Calculated properties

At the r²SCAN+rVV10 level, the reaction Ru(EtCp)2 → C14H17Ru* + H* (by C-H scission; Ru(EtCp)2 = bis(ethylcyclopentadienyl)ruthenium) at a full inhibitor layer of ethanol (bound by EtOH → C2H5O* + ½ H2; 5.7 per nm²), less one molecule per cell, on bare ruthenium(0001) (1.57 nm² cell) (remark: not checked against measurements; an unconfirmed saddle; the inhibitors move aside, over an unknown barrier) shows a transition-state energy relative to the separated reactants of 0.15 eV, an activation barrier from the adsorbed state of 0.86 eV and a ΔETS, inhibited minus uninhibited surface, each at its best site of 2.44 eV.
At the r²SCAN+rVV10 level, the reaction Hf(NO3)4 → Hf(NO3)3* + NO3* on amorphous Al₂O₃ with 7.2 OH/nm² (1.11 nm² cell) (remark: this method missed its lab check on barriers; a lower path may exist; one patch of a glass that a learned potential made; other bonds change too; the slab has a lower form) shows a transition-state energy relative to the separated reactants of -0.58 eV.
According to ωB97M-V//r²SCAN+rVV10, the reaction RuCpEt(CO)2 → Ru(C5H5)Et(CO)* + CO (RuCpEt(CO)2 = dicarbonyl(cyclopentadienyl)(ethyl)ruthenium) at a full inhibitor layer of acetic acid (bound by AcOH + OH* → C2H3O2* + H2O; 0.7 per nm²) on methylated a-SiO₂ slab modeling SiOCH, bearing 2.8 Si-CH₃ groups and 1.4 OH groups per nm² (1.45 nm² cell) (remark: not checked against measurements; from a constrained structure, not a true saddle; one patch of a glass that a learned potential made; the slab may have a lower form) has a transition-state energy relative to the separated reactants of 1.37 eV, an activation barrier from the adsorbed state of 2.01 eV and a ΔETS, inhibited minus uninhibited surface, each at its best site of -0.01 eV.
At the r²SCAN+rVV10 level, the reaction RuO4 → RuO4* (in which the surface's Si-N bond parts) at a full inhibitor layer of octylphosphonic acid (bound by OctPO3H2 + NH2* → PC8H18O3* + NH3; 4.3 per nm²) on NH₂/NH-terminated amorphous Si₃N₄ (4.3 NH₂/nm², 4.3 NH/nm²) (1.16 nm² cell) (remark: not checked against measurements; from a constrained structure, not a true saddle; its edge-sharing tetrahedra may be unusually reactive; one patch of a glass that a learned potential made; the slab has a lower form) shows a transition-state energy relative to the separated reactants of 4.82 eV, an activation barrier from the adsorbed state of 5.29 eV and a ΔETS, inhibited minus uninhibited surface, each at its best site of 4.42 eV.
According to optB88-vdW//r²SCAN+rVV10, the reaction HfCp(NMe2)3 → Hf(C5H5)(NMe2)2* + NMe2* (HfCp(NMe2)3 = (cyclopentadienyl)tris(dimethylamido)hafnium) at a full inhibitor layer of thiophene (bound by thiophene → C4H4S*; 2.7 per nm²) on bare W(110) (1.48 nm² cell) (remark: not checked against measurements; other bonds change too) has a transition-state energy relative to the separated reactants of 0.20 eV, an activation barrier from the adsorbed state of 1.34 eV, a ΔETS, inhibited minus uninhibited surface, each at its best site of 2.43 eV and a final-state energy with products adsorbed, relative to reactants at infinite separation of -0.94 eV.
At the ωB97M-V//r²SCAN+rVV10 level, the reaction [C6H13S]* + HfCp(NMe2)3 → NMe2* + [C6H13S]Hf(C5H5)(NMe2)2 (HfCp(NMe2)3 = (cyclopentadienyl)tris(dimethylamido)hafnium) at a full inhibitor layer of hexanethiol (bound by HexSH + OH* → C6H13S* + H2O; 4.2 per nm²), less one molecule per cell, on amorphous HfO2 with 6.7 OH per nm² (1.19 nm² cell) (remark: not checked against measurements; from a constrained structure, not a true saddle; one patch of a glass that a learned potential made) shows a transition-state energy relative to the separated reactants of 0.28 eV and an activation barrier from the adsorbed state of 1.36 eV.